Computed values

Within DFT (r2SCAN), Ca$_2$Cu$_4$GeP$_3$ in #115 is found to have an EFG tensor eigenvalue V$_{zz}$ for Ca of 1.11 ×10²¹ V/m², a η$_Q$(Ca) of 0.43, a Ca NQCC (absolute value) of 1.09 MHz, a highest NQR transition frequency for Ca of 0.230 MHz, an EFG tensor eigenvalue V$_{zz}$ for Ge of -18.6 ×10²¹ V/m² and a η$_Q$(Ge) of 0.00.
RbIn$_2$PuI$_6$ in #146 was studied in r²SCAN+U, where its magnetization equals 0.12 T.
Within hybrid DFT (HSE06), C$_{10}$H$_8$Br$_2$Cl$_2$CuN$_2$ in #14 is found to have a maximum absolute local magnetic moment on Cu (atomic-sphere integration) of 0.65 Bohr magnetons.
Within r²SCAN+U shifted to the HSE06 gap, NbMo$_2$O$_6$ in #102 is found to have a static refractive index n(0) of 2.76, an optical permittivity ε$_{opt}$ of 7.63, a refractive index at a wavelength of 589 nm of 1.86, a long-wavelength birefringence of 0.150, a birefringence Δn at 589 nm of 1.036 and a direct absorption onset at α = 1 μm⁻¹ of 1.25 eV.
Within DFT (r2SCAN), Y$_4$In$_2$O in #11 is found to have a 44 component of the elastic stiffness tensor in Voigt notation of 39.3 GPa, a 55 component of the elastic stiffness tensor in Voigt notation of 30.0 GPa, a 66 component of the elastic stiffness tensor in Voigt notation of 20.1 GPa, a 15 component of the elastic stiffness tensor in Voigt notation of -21.9 GPa, a 25 component of the elastic stiffness tensor in Voigt notation of 0.1 GPa and a 35 component of the elastic stiffness tensor in Voigt notation of 20.1 GPa.
Mg4Ag5 in P63/mcm was studied in DFT (r2SCAN), where its V/N equals 18 Å3/atom.
Li3Nb7O19 in P63/m was studied in DFT (r2SCAN), where its mean net atomic charge of Li from Bader analysis equals 0.91 e, its mean net atomic charge of Nb from Bader analysis equals 2.93 e and its mean net atomic charge of O from Bader analysis equals -1.22 e.
Within DFT (r2SCAN), MgFe6Ge6 in P6/mmm is found to have a compression modulus of 127 GPa.
ZrTa$_3$Ga$_2$ in #42 was studied in DFT (r2SCAN), where its G-modulus equals 116 GPa, its Young's modulus equals 287 GPa, its Poisson ratio equals 0.23, its density ρ equals 12.2 g/cm³, its incompressibility K equals 177 GPa and its universal elastic anisotropy index equals 0.19.
Within r²SCAN+rVV10, inverse perovskite Ba$_3$PbO is found to have a calculated band gap of 0.0 eV.
Within DFT (r2SCAN), Ta$_2$Rh$_3$Ir$_3$ in #47 is found to have a real part of the dielectric function at 633 nm of 23 and an imaginary part of the dielectric function at 633 nm of 28.
NaPO3NH3 in P63 was studied in r²SCAN shifted to the HSE06 gap, where its static refractive index n(0) equals 1.56, its optical permittivity ε$_{opt}$ equals 2.42, its refractive index at a wavelength of 589 nm equals 1.57, its long-wavelength birefringence equals 0.047, its birefringence Δn at 589 nm equals 0.048 and its Abbe number V$_d$ equals 79.
Within r²SCAN+rVV10, NaTl$_2$InBr$_4$ in #10 is found to have a conduction-band effective mass of 0.36 m_e.
Within r²SCAN+rVV10, Na$_3$PaGe$_2$Se$_6$ in #12 is found to have an effective mass m$_n$* for electrons 9° away from the a axis of 45 m_e.
Within DFT (r2SCAN), Hf$_2$PtGe$_2$ in #12 is found to have an imaginary part of the interband dielectric function at 3 eV of 17 and an imaginary part of the interband dielectric function at 5 eV of 11.
Na$_8$Sb$_2$Se in #71 was studied in r²SCAN+rVV10, where its EFG tensor eigenvalue V$_{zz}$ for Sb equals -5.86 ×10²¹ V/m², its η$_Q$(Sb) equals 0.04, its Sb NQCC (absolute value) equals 77.0 MHz, its highest NQR transition frequency for Sb equals 23.1 MHz, its EFG tensor eigenvalue V$_{zz}$ for Se equals 5.94 ×10²¹ V/m² and its η$_Q$(Se) equals 0.47.